According to ωB97M-V/SMD//B3LYP-D4 with no outer waters, aqueous [PtCl2(OH)2(H2O)2] (octahedral, singlet) has an intrinsic atomic orbital (IAO) charge of the Pt atom of 1.53 e, a mean IAO charge of the coordinated chlorine atoms of -0.51 e, an IAO charge per coordinated OH group (avg.) of -0.46 e, a mean net charge per inner-sphere water molecule in the intrinsic atomic orbital basis of 0.20 e and a maximum hydrogen IAO charge of 0.448 e. At the ωB97M-V/SMD//B3LYP-D4 with no outer waters level, [PtCl(OH)5]²⁻ in aqueous solution (oct., spin mult. 1) shows an intrinsic atomic orbital (IAO) charge of the Pt atom of 1.64 e, an IAO charge on the Cl ligand of -0.61 e, an IAO charge per coordinated OH group (avg.) of -0.61 e and a maximum hydrogen IAO charge of 0.373 e.